When the (20-23) face of dhcp lanthanum is calculated with r2SCAN, the work function is 2.93 eV. In experiments on La (α, hexagonal, P63/mmc), the work function is 3.5 eV.

When Mg2MnGeO6 (R-3, no. 148) is calculated with r2SCAN+U, the density is 4.67 g/cm³ and the energy above competing phases is 5 meV/atom.

We ran HSE06 on Mn2Cr(BO3)3 (C2/c, no. 15) and found that its volume is 8.9 Å³/atom.

When indium arsenide (R3m, no. 160) is calculated with the study of doping limits (r2SCAN, against HSE06's band edges), the p-type doping limit above the valence-band top is -0.60 eV and the n-type doping limit below the conduction-band bottom is -1.29 eV.

We ran learned potential, on a structure that it relaxed and DFT didn't on the (10-14) face of Y2SnTe (R-3m, no. 166) (slab: large) and found that its adsorption energy of H by a learned potential, on a structure that it relaxed and DFT didn't is 0.15 eV, its adsorption energy of S by a learned potential, on a structure that it relaxed and DFT didn't is -1.81 eV and its adsorption energy of H less that of S by a learned potential, on a structure that it relaxed and DFT didn't is 1.96 eV.

When AgSc15O16(SeO3)8 (P1, no. 1) is calculated with r2SCAN (remark: the magnetic order is undecided), the net moment is 0.03 μB/atom.

When TaPt (Pmma) is calculated with r2SCAN, the bulk modulus is 263 GPa.

We ran optB86b-vdW on Lu2YO3(OH)Se (R-3m) and found that its volume is 14.2 Å³/atom.